Computed values

CaO in Fm-3m, in tension along [111], other stresses relaxed; r2SCAN (remark: past the first instability in r2SCAN); transverse strain along [1-10] at 20% tensile strain: -1.9 %; transverse strain along [1-10] at 22.5% tensile strain: -1.7 %; transverse strain along [1-10] at 25% tensile strain: -1.5 %; transverse strain along [1-10] at 27.5% tensile strain: -1.1 %; transverse strain along [1-10] at 30% tensile strain: -0.7 %; transverse strain along [1-10] at 32.5% tensile strain: -0.4 %
cadmium sulfide in F-43m, in tension along [100], other stresses relaxed; r2SCAN; lateral strain normal to both the tensile axis and [010] at 1% elongation: -0.4 %; lateral strain normal to both the tensile axis and [010] at 2.5% elongation: -1.1 %; lateral strain normal to both the tensile axis and [010] at 5% elongation: -2.1 %; lateral strain normal to both the tensile axis and [010] at 7.5% elongation: -3.1 %; lateral strain normal to both the tensile axis and [010] at 10% elongation: -4.1 %; lateral strain normal to both the tensile axis and [010] at 12.5% elongation: -5.0 %
Sn in I41/amd, white-tin-type structure, in tension along [001], other stresses relaxed; r2SCAN; transverse strain along [100] at 1% tensile strain: -0.3 %; transverse strain along [100] at 2.5% tensile strain: -0.6 %
silicon in P6_3/mmc, hexagonal-diamond structure, in tension along [0001], other stresses relaxed; r2SCAN; lateral strain normal to both the tensile axis and [2-1-10] at 1% elongation: -0.1 %; lateral strain normal to both the tensile axis and [2-1-10] at 2.5% elongation: -0.3 %; lateral strain normal to both the tensile axis and [2-1-10] at 5% elongation: -0.6 %; lateral strain normal to both the tensile axis and [2-1-10] at 7.5% elongation: -0.8 %; lateral strain normal to both the tensile axis and [2-1-10] at 10% elongation: -1.0 %; lateral strain normal to both the tensile axis and [2-1-10] at 12.5% elongation: -1.1 %
gallium arsenide in F-43m, ordered alloy with Mn substituting for 1 of 8 Ga atoms, neutral Ga7MnAs8 cell of symmetry F-43m, in tension along [111], other stresses relaxed; r2SCAN; lateral strain normal to both the tensile axis and [1-10] at 1% elongation: -0.2 %; lateral strain normal to both the tensile axis and [1-10] at 2.5% elongation: -0.6 %; lateral strain normal to both the tensile axis and [1-10] at 5% elongation: -1.1 %; lateral strain normal to both the tensile axis and [1-10] at 7.5% elongation: -1.5 %; lateral strain normal to both the tensile axis and [1-10] at 10% elongation: -1.8 %; lateral strain normal to both the tensile axis and [1-10] at 12.5% elongation: -2.1 %
zinc sulfide in P6_3mc, wurtzite structure, in tension along [10-10], other stresses relaxed; r2SCAN; transverse strain along [-12-10] at 15% tensile strain: -3.7 %; transverse strain along [-12-10] at 15.4% tensile strain: -3.7 %; transverse strain along [-12-10] at 15.8% tensile strain: -3.7 %; transverse strain along [-12-10] at 17.5% tensile strain: -3.6 %; transverse strain along [-12-10] at 20% tensile strain: -2.3 %
AuSn in P6_3/mmc, NiAs-type structure, in tension along [0001], other stresses relaxed; r2SCAN; lateral strain normal to both the tensile axis and [2-1-10] at 1% elongation: -0.3 %; lateral strain normal to both the tensile axis and [2-1-10] at 2.5% elongation: -0.8 %; lateral strain normal to both the tensile axis and [2-1-10] at 5% elongation: -1.7 %; lateral strain normal to both the tensile axis and [2-1-10] at 6.2% elongation: -2.2 %; lateral strain normal to both the tensile axis and [2-1-10] at 6.6% elongation: -2.3 %; lateral strain normal to both the tensile axis and [2-1-10] at 7.5% elongation: -2.7 %
zirconium nitride in Fm-3m, under a constant hydrostatic pressure of 8 GPa, in tension along [111], other stresses relaxed, stress and strain counted from the hydrostatic state; r2SCAN (remark: past the first instability in r2SCAN); lateral strain normal to both the tensile axis and [1-10] at 22.5% elongation: -4.4 %; lateral strain normal to both the tensile axis and [1-10] at 25% elongation: -4.6 %; lateral strain normal to both the tensile axis and [1-10] at 27.5% elongation: -4.7 %; lateral strain normal to both the tensile axis and [1-10] at 30% elongation: -4.9 %; lateral strain normal to both the tensile axis and [1-10] at 32.5% elongation: -5.0 %; lateral strain normal to both the tensile axis and [1-10] at 35% elongation: -5.0 %
tungsten carbide in P-6m2, WC-type structure, under a constant hydrostatic tension of 2 GPa, in tension along [0001], other stresses relaxed, stress and strain counted from the hydrostatic state; r2SCAN (remark: past the first instability in r2SCAN); transverse strain along [2-1-10] at 27.5% tensile strain: -3.8 %; transverse strain along [2-1-10] at 30% tensile strain: -4.2 %; transverse strain along [2-1-10] at 32.5% tensile strain: -4.6 %; transverse strain along [2-1-10] at 35% tensile strain: -5.0 %
titanium dioxide in P4_2/mnm, rutile-type structure, in tension along [100], other stresses relaxed; r2SCAN (remark: past the first instability in r2SCAN); transverse strain along [010] at 32.5% tensile strain: -10.3 %; transverse strain along [010] at 35% tensile strain: -10.6 %
gallium nitride in F-43m, in tension along [111], other stresses relaxed; r2SCAN; transverse strain along [1-10] at 13.6% tensile strain: -1.2 %; transverse strain along [1-10] at 15% tensile strain: -1.2 %; transverse strain along [1-10] at 17.5% tensile strain: -0.9 %
ruthenium in Fm-3m, in tension along [211], other stresses relaxed; r2SCAN (remark: past the first instability in r2SCAN); lateral strain normal to both the tensile axis and [01-1] at 20% elongation: -3.9 %; lateral strain normal to both the tensile axis and [01-1] at 21.2% elongation: -4.4 %; lateral strain normal to both the tensile axis and [01-1] at 22.5% elongation: -5.1 %
Pd2Si in P-62m, Fe2P-type structure, in tension along [10-10], other stresses relaxed; r2SCAN (remark: past the first instability in r2SCAN); transverse strain along [-12-10] at 20% tensile strain: 1.1 %; transverse strain along [-12-10] at 22.5% tensile strain: 0.8 %; transverse strain along [-12-10] at 25% tensile strain: 0.3 %; transverse strain along [-12-10] at 27.5% tensile strain: -0.2 %; transverse strain along [-12-10] at 30% tensile strain: -0.8 %; transverse strain along [-12-10] at 32.5% tensile strain: -1.5 %
pentamolybdenum trisilicide in I4/mcm, W5Si3-type structure, in tension along [110], other stresses relaxed; r2SCAN (remark: past the first instability in r2SCAN); transverse strain along [001] at 12.5% tensile strain: -2.9 %; transverse strain along [001] at 15% tensile strain: -3.5 %; transverse strain along [001] at 17.5% tensile strain: -4.0 %; transverse strain along [001] at 20% tensile strain: -4.5 %; transverse strain along [001] at 22.5% tensile strain: -4.8 %
TaAl3 in I4/mmm, D022 structure, under a constant hydrostatic pressure of 8 GPa, in tension along [100], other stresses relaxed, stress and strain counted from the hydrostatic state; r2SCAN (remark: past the first instability in r2SCAN); lateral strain normal to both the tensile axis and [010] at 13.8% elongation: -0.1 %; lateral strain normal to both the tensile axis and [010] at 14.5% elongation: 0.1 %; lateral strain normal to both the tensile axis and [010] at 15% elongation: 0.3 %; lateral strain normal to both the tensile axis and [010] at 15.3% elongation: 0.5 %; lateral strain normal to both the tensile axis and [010] at 15.6% elongation: 0.7 %; lateral strain normal to both the tensile axis and [010] at 16.2% elongation: 6.2 %
titanium aluminide in P4/mmm, L10 structure, in compression along [100], other stresses relaxed; r2SCAN (remark: run without spin, though a magnetic state lies lower at the highest stress); lateral strain ε_lat normal to the plane containing the load axis and [010] at 0.8% longitudinal compressive strain: 0.3 %; lateral strain ε_lat normal to the plane containing the load axis and [010] at 2% longitudinal compressive strain: 0.7 %; lateral strain ε_lat normal to the plane containing the load axis and [010] at 4% longitudinal compressive strain: 1.6 %; lateral strain ε_lat normal to the plane containing the load axis and [010] at 6% longitudinal compressive strain: 2.5 %; lateral strain ε_lat normal to the plane containing the load axis and [010] at 8% longitudinal compressive strain: 3.4 %; lateral strain ε_lat normal to the plane containing the load axis and [010] at 10% longitudinal compressive strain: 4.5 %
scandium trialuminide in Pm-3m, L12 structure, in compression along [110], other stresses relaxed; r2SCAN; lateral strain in the [001] direction at 0.8% axial compression: 0.1 %; lateral strain in the [001] direction at 2% axial compression: 0.3 %; lateral strain in the [001] direction at 4% axial compression: 0.7 %; lateral strain in the [001] direction at 6% axial compression: 1.0 %; lateral strain in the [001] direction at 8% axial compression: 1.4 %; lateral strain in the [001] direction at 10% axial compression: 1.7 %